Calculated properties

crystal, space group, system, method, remark, result, experiment
BaSr₂O₃, "P3̄m1, trigonal", -, "a photodiode's simulation (drift-diffusion, with HSE06's gap and AMSET on r2SCAN's bands)", -, photodiode 3 dB bandwidth 2.40 GHz; bandwidth-efficiency product 2.40 GHz; photocurrent density at saturation 412.3 A/cm²; quantum efficiency under 248 nm illumination 100 %, -
iron(III) niobate (FeNbO₄), "C2/m, monoclinic", "temperature: 300, grain: 50", "Boltzmann equation in PET-OMat, on a structure that the potential relaxed and DFT didn't", without scattering by spins, "lattice thermal conductivity along the b axis at 300 K from the Boltzmann transport equation with a machine-learning potential 10.59 W m-1 K-1; lattice thermal conductivity κ_L in the c direction at 300 K from the phonon BTE with a machine learning interatomic potential 6.78 W m-1 K-1; average lattice thermal conductivity at 300 K for a grain size of 50 nm (BTE, machine-learning potential) 4.36 W m-1 K-1", -
orthorhombic barium iodide, -, -, HSE06, -, HSE06 maximum zone-center phonon frequency without the non-analytical term correction 101 cm⁻¹; Raman scattering efficiency of the strongest peak above 50 cm⁻¹ (HSE06) 44.1 10⁻⁹ per cm and steradian; HSE06 Raman efficiency summed over all non-longitudinal modes above 50 cm⁻¹ 208.3 10⁻⁹ per cm and steradian; strongest-peak-to-total Raman area ratio A_peak/A_total (HSE06) 21 %, -
Ti₃TaC₄, "Pm3̄m, cubic", -, "the Boltzmann equation for a metal (on r2SCAN's electron-phonon coupling, with PBEsol's spin-orbit correction)", -, "r2SCAN electron mean free path at 300 K, including any spin-orbit correction 9.3 nm; ρ_ph(300 K) from r2SCAN with any SOC correction 14.86 uOhm cm; electrical resistivity of a square nanowire 8 nm wide at 300 K (r2SCAN, with any SOC correction) 21.7 uOhm cm; Drude relaxation time at 300 K 12.2 fs; maximum-to-minimum directional resistivity ratio from r2SCAN with any spin-orbit coupling correction 1.00; r2SCAN electron-phonon resistivity at 300 K in the lowest-resistivity direction, including any SOC correction 14.86 uOhm cm", -
pseudolyonsite (copper(II) orthovanadate), -, -, r2SCAN+U, -, "phonon mean free path at 50% cumulative lattice thermal conductivity at 300 K (BTE, r2SCAN+U) 51.8 nm; four-phonon scattering fraction for heat-carrying modes at 300 K from the Boltzmann transport equation with r2SCAN+U 11.2 %", -
GdZrB₄, "P6/mmm, hexagonal", -, r2SCAN, -, V/N 11.3 Å^3/atom, -
HfTa₃C₄, "Pm3̄m, cubic", -, PBEsol, -, minimum eigenvalue of the electron-phonon resistivity tensor ρ_e-ph at 300 K 15.22 uOhm cm; resistivity anisotropy ρ_max/ρ_min 1.00; ρ_ph(77 K) from Ziman's resistivity formula 2.18 uOhm cm; phonon-limited TCR at 300 K 0.412 % per K; Drude relaxation time at 300 K 6.0 fs; plasma frequency (PBEsol) 7.30 eV, -
beta-NaFeO2-type zinc germanium nitride, -, "temperature: 300, mass of: Ge, mass: 28.1", "Boltzmann equation in the hybrid HSE06, with Ge's mass set to 28.1", -, "average κ_L at 300 K (HSE06 BTE, one element's mass modified) 52.19 W m-1 K-1; phonon thermal conductivity κ_ph in the best heat-conducting direction at 300 K from HSE06 Boltzmann transport, with the mass of one atomic species altered 56.14 W m-1 K-1; lowest directional κ_L at 300 K from the HSE06 phonon Boltzmann transport equation with one element's mass modified 50.00 W m-1 K-1; lattice thermal conductivity anisotropy ratio κ_max/κ_min at 300 K (BTE, HSE06, one element's mass changed) 1.12; HSE06-BTE mean phonon thermal conductivity κ_ph at 300 K with no isotope disorder and the mass of one element substituted 54.38 W m-1 K-1; phonon ⟨Γ/ω⟩ at 300 K (HSE06, BTE, modified mass for one element) 0.63 %", -
HfSnO4, P2/c, -, r2SCAN, -, clamped-ion permittivity ε_∞ computed with the r2SCAN functional 4.22, -
MgBe₂, "P6/mmm, hexagonal", -, r2SCAN, -, "majority-minus-minority spin polarisation of the current 0.00 %; minimum directional plasma frequency 6.68 eV; maximum directional plasma frequency ω_p,max 8.09 eV; resistivity–MFP product 9.6 10⁻¹⁶ Ω m²; resistivity–mean free path product along the most favorable axis 8.2 10⁻¹⁶ Ω m²; ρλ figure of merit along the least favorable axis 10.5 10⁻¹⁶ Ω m²", -
α-As2Te3, C2/m, "temperature: 600, bands: hse06, doping: 19", "Boltzmann transport in two models of scattering (r2SCAN's bands fitted to HSE06's, with spin-orbit coupling)", -, two-signed thermoelectric power at T = 600 K 0.0 μV/K, -
ilmenite-type zinc metatitanate, -, -, r2SCAN+rVV10, -, enthalpy of formation -2.71 eV per atom, formation enthalpy -309.1 kcal/mol (298 K)
chlorogermane (GeH₃Cl), "Cmc2₁, orthorhombic", (100) slab, r2SCAN+rVV10, -, ionization potential (IP) 7.33 eV, -
bismuth tantalate (BiTaO₄), "P1̄, triclinic", -, r2SCAN, -, clamped-ion permittivity ε_∞ computed with the r2SCAN functional 5.61, -
CdBeTe₂, "I4̄2d, tetragonal", -, HSE06, -, calculated bandgap 2.69 eV, -
ilmenite-type calcium stannate, -, -, Boltzmann equation in r2SCAN+rVV10, -, "off-diagonal fraction κ_OD/κ_L at 300 K (BTE, r2SCAN) 2.18 %; r2SCAN Boltzmann-transport lattice thermal conductivity anisotropy (highest/lowest direction) at 300 K 1.44; minimum over directions of the lattice thermal conductivity κ_l at 300 K from r2SCAN Boltzmann transport 10.16 W m-1 K-1; mean phonon Γ/ω at 300 K (r2SCAN BTE) 1.44 %; average κ_L at 300 K (BTE, r2SCAN) 13.14 W m-1 K-1; average lattice thermal conductivity at 300 K for a grain size of 20 nm (r2SCAN+rVV10) 4.26 W m-1 K-1", "CaSnO3 (Pnma): thermal conductivity 0.03 W/(cm K) (337.4 K, specimen density 5.08 g/cm3, 0.57% water absorption, second run)"
Tb₅SnTe₅, "Cm, monoclinic", -, r2SCAN+rVV10, 4f moments left out, total magnetic moment per atom 0.00 Bohr magnetons per atom, -
SrCuAs, "P6₃/mmc, hexagonal", -, "AMSET without the carriers' screening of phonons (r2SCAN's bands fitted to HSE06's, with spin-orbit coupling)", -, "POP share of the total hole scattering rate at 300 K (pure crystal) 99 %; thermoelectric power factor (PF) anisotropy ratio, best/worst axis, with hole doping optimized for the best axis (AMSET, T = 300 K) 5.5; peak thermoelectric power factor (PF) for holes along the most favorable axis calculated with AMSET at 300 K 10.8 μW/(cm K²); hole conductivity σ_p from AMSET (10¹⁹ holes/cm³, 300 K) 247 S/cm; AMSET-calculated mobility at 300 K for a hole concentration of 10¹⁹ cm⁻³ 154 cm² V⁻¹ s⁻¹", -
Cd₃Te₂Se, "Imm2, orthorhombic", temperature: 300, r2SCAN+rVV10, -, "largest principal value of the r2SCAN BTE lattice thermal conductivity tensor at 300 K 4.10 W m-1 K-1; r2SCAN-BTE orientationally averaged lattice thermal conductivity at 300 K in the isotopically pure limit 3.94 W m-1 K-1; four-phonon contribution to the total scattering rate of heat-carrying phonons at 300 K (BTE, r2SCAN) 29.1 %; mean free path above which phonons carry half of the heat at 300 K (Boltzmann transport, r²SCAN) 172.7 nm; r2SCAN phonon thermal conductivity in the a direction at 300 K from Boltzmann transport theory 4.10 W m-1 K-1; b-axis lattice thermal conductivity at 300 K from the Boltzmann transport equation with r2SCAN 3.65 W m-1 K-1", -
zinc indate (ZnIn₂O₄), "P4₁22, tetragonal", -, TASK, -, calculated TASK band gap indirectness (E_dir − E_g) 0.00 eV, -
SrIrGe₃, "I4mm, tetragonal", -, "r2SCAN, with independent particles", -, film extinction coefficient at 193 nm 2.28; film RI at 193 nm 1.45; thickness needed to block 193 nm light to OD 3 48 nm, -
Dy3SbO3, C2/m, -, r2SCAN0, -, ρ 8.55 g/cm^3; energy above the convex hull of competing phases 36 meV/atom, -
LiMgBN₂, "I4̄m2, tetragonal", -, Slack's formula on r2SCAN's elastic constants, -, lattice thermal conductivity estimated with the Slack equation at 300 K 3.04 W m-1 K-1, -
Ni18MnO20, I4/mmm, -, Boltzmann equation in r2SCAN+U, -, mean fractional linewidth ⟨Γ/ω⟩ at T = 300 K from the r2SCAN+U phonon Boltzmann equation 1.40 %, -